formula & system & theory & remark & thermochemical threshold energy at 0 K [eV] \\
\hline
gas-phase dissociative electron attachment e⁻ + Si(OMe)3(dmae) → Si(OMe)3 + dmae⁻ & dmae: 2-dimethylaminoethoxo & r²SCAN-D4//ωB97X-D3(BJ) & not checked against measurements & 3.28 \\
the gas-phase ion-pair formation e⁻ + NbO(OH)(OiPr)2 → NbO(OiPr)2⁺ + OH⁻ + e⁻ & - & B2GP-PLYP-D3(BJ)//ωB97X-D3(BJ) & not checked against measurements & 10.11 \\
gas-phase dissociative ionization e⁻ + BMe3(thf) → BMe2(thf)⁺ + CH3 + 2 e⁻ & thf: tetrahydrofuran & ωB97M-V//ωB97X-D3(BJ) & not checked against measurements & 8.03 \\
gas-phase dissociative ionization e⁻ + GaMe3(thf) → GaMe3 + THF⁺ + 2 e⁻ & thf: tetrahydrofuran & PBE0-D3(BJ)//ωB97X-D3(BJ) & not checked against measurements & 9.62 \\
gas-phase dissociative ionization e⁻ + AsMe2(OSiMe3) → AsMe2⁺ + OSiMe3 + 2 e⁻ & - & CCSD(T)//ωB97X-D3(BJ) & not checked against measurements & 11.73 \\
dissociative electron attachment to gas-phase MgH(NiPr$_{2}$) yielding Mg(NiPr$_{2}$)⁻ + H & - & CCSD(T)//ωB97X-D3(BJ) & not checked against measurements & 1.98 \\
gas-phase ion-pair formation e⁻ + Ge(OH)(iPr-amd) → Ge(iPr-amd)⁺ + OH⁻ + e⁻ & iPr-amd: N,N'-diisopropylacetamidinato & ωB97M-V//ωB97X-D3(BJ) & not checked against measurements & 7.91 \\
the gas-phase ion-pair formation e⁻ + Zr(tBu)(OMe)3 → Zr(tBu)(OMe)2⁺ + OCH3⁻ + e⁻ & - & PBE0-D3(BJ)//ωB97X-D3(BJ) & not checked against measurements & 8.87 \\
the gas-phase dissociative ionization e⁻ + Ta(CH2SiMe3)Cl4 → Ta(CH2SiMe3)Cl3 + Cl⁺ + 2 e⁻ & - & r²SCAN-D4//ωB97X-D3(BJ) & not checked against measurements & 17.07 \\
gas-phase ion-pair formation e⁻ + SeCl(OSiMe3) → Se(OSiMe3)⁺ + Cl⁻ + e⁻ & - & ωB97M-V//ωB97X-D3(BJ) & not checked against measurements & 7.11 \\
the gas-phase ion-pair formation e⁻ + GeMe(NMe2) → GeMe⁻ + NMe2⁺ (rearranged) + e⁻ & - & r²SCAN-D4//ωB97X-D3(BJ) & not checked against measurements & 8.16 \\
gas-phase dissociative ionization e⁻ + SbCl3(OMe2) → SbCl2(OMe2) + Cl⁺ + 2 e⁻ & - & B2GP-PLYP-D3(BJ)//ωB97X-D3(BJ) & not checked against measurements & 16.27 \\
gas-phase ion-pair formation e⁻ + MoCp(NH2)2 → MoCp(NH2)⁺ + NH2⁻ + e⁻ & - & CCSD(T)//ωB97X-D3(BJ) & not checked against measurements; a ground state's spin is unsure & 8.47 \\
gas-phase dissociative electron attachment e⁻ + SiMe2(OEt)2 → SiMe(OEt)2 + CH3⁻ & - & CCSD(T)//ωB97X-D3(BJ) & not checked against measurements & 4.02 \\
gas-phase dissociative electron attachment e⁻ + Mg(NHMe)(NEtMe) → Mg(NHMe) + NEtMe⁻ & - & B2GP-PLYP-D3(BJ)//ωB97X-D3(BJ) & not checked against measurements & 2.36 \\
the gas-phase dissociative electron attachment e⁻ + Co(CO)2(NO)(SMe2) → Co(CO)(NO)(SMe2)⁻ + CO & - & PBE0-D3(BJ)//ωB97X-D3(BJ) & not checked against measurements & 0.72 \\
gas-phase dissociative electron attachment e⁻ + Ta(NEt)Br3 → Ta(NEt)Br2 + Br⁻ & - & CCSD(T)//ωB97X-D3(BJ) & not checked against measurements & 0.95 \\
gas-phase dissociative electron attachment e⁻ + Ni(CO)2(NCMe) → Ni(CO)(NCMe)⁻ (rearranged) + CO & NCMe: acetonitrile & PBE0-D3(BJ)//ωB97X-D3(BJ) & not checked against measurements; the double hybrid and the other functionals disagree & 0.76 \\
gas-phase dissociative ionization e⁻ + MgCp(vinyl) → MgCp⁺ + C2H3 + 2 e⁻ & - & ωB97M-V//ωB97X-D3(BJ) & not checked against measurements & 9.63 \\
gas-phase dissociative ionization e⁻ + SiCl2(NMe2)2 → SiCl(NMe2)2⁺ + Cl + 2 e⁻ & - & CCSD(T)//ωB97X-D3(BJ) & not checked against measurements & 10.66 \\
gas-phase dissociative electron attachment e⁻ + ScCp2Br → ScCp2⁻ + Br & - & PBE0-D3(BJ)//ωB97X-D3(BJ) & not checked against measurements; a ground state's spin is unsure & 4.25 \\
gas-phase ion-pair formation e⁻ + As(NEtMe)2(OH) → As(NEtMe)(OH)⁻ + NEtMe⁺ (rearranged) + e⁻ & - & ωB97M-V//ωB97X-D3(BJ) & not checked against measurements & 6.86 \\
gas-phase ion-pair formation e⁻ + NbF4(OtBu) → NbF3(OtBu)⁺ + F⁻ + e⁻ & - & r²SCAN-D4//ωB97X-D3(BJ) & not checked against measurements & 8.85 \\
gas-phase ion-pair formation e⁻ + MgCpCl → MgCl⁺ + Cp⁻ + e⁻ & - & r²SCAN-D4//ωB97X-D3(BJ) & not checked against measurements & 9.54 \\
the gas-phase ion-pair formation e⁻ + Ti(NH2)2(NMe2) → Ti(NH2)2⁻ + NMe2⁺ (rearranged) + e⁻ & - & CCSD(T)//ωB97X-D3(BJ) & not checked against measurements; spin-contaminated & 9.06 \\
gas-phase dissociative ionization e⁻ + HfF2(NMe2)2 → HfF2(NMe2) + NMe2⁺ (rearranged) + 2 e⁻ & - & r²SCAN-D4//ωB97X-D3(BJ) & not checked against measurements & 9.77 \\
gas-phase ion-pair formation e⁻ + PdF(hfac) → Pd(hfac)⁺ + F⁻ + e⁻ & hfac: hexafluoroacetylacetonato & B2GP-PLYP-D3(BJ)//ωB97X-D3(BJ) & not checked against measurements & 8.55 \\
electron-impact cracking of YCl$_{2}$(NiPr$_{2}$) gas to YCl$_{2}$⁺ + NiPr$_{2}$ + 2e⁻ & - & B2GP-PLYP-D3(BJ)//ωB97X-D3(BJ) & not checked against measurements & 10.62 \\
gas-phase dissociative ionization e⁻ + CoCp(SMe2) → Co(SMe2)⁺ + Cp + 2 e⁻ & - & PBE0-D3(BJ)//ωB97X-D3(BJ) & not checked against measurements & 9.29 \\
gas-phase dissociative electron attachment e⁻ + GaCl2(iPr-amd) → GaCl2⁻ + iPr-amd & iPr-amd: N,N'-diisopropylacetamidinato & r²SCAN-D4//ωB97X-D3(BJ) & not checked against measurements & 1.12 \\
gas-phase ion-pair formation e⁻ + La(NH2)(OiPr)2 → La(NH2)(OiPr)⁺ + OiPr⁻ + e⁻ & - & PBE0-D3(BJ)//ωB97X-D3(BJ) & not checked against measurements & 7.67 \\
gas-phase dissociative ionization e⁻ + Ge(SMe)4 → Ge(SMe)3 + SMe⁺ (rearranged) + 2 e⁻ & - & ωB97M-V//ωB97X-D3(BJ) & not checked against measurements & 10.96 \\